r²SCAN predicts that a Zn atom (bonded to 4 O; 3.72 Å from the defect) at an O vacancy holding one H (charge +1; as H on metal; the missing O was bonded to 1 Ga and 2 Zn; nearest metals Ga at 1.5 Å, Zn at 2.0 Å, Zn at 2.6 Å, Ga at 2.9 Å and Ga at 2.9 Å) in amorphous InGaZnO4 (cooled at 3 K/ps) (remark: such values missed their lab check; a learned potential made the glass; includes a lasting rearrangement of the glass) has a zinc-67 quadrupolar coupling C_Q of 26.6 MHz and a ηQ of 0.52.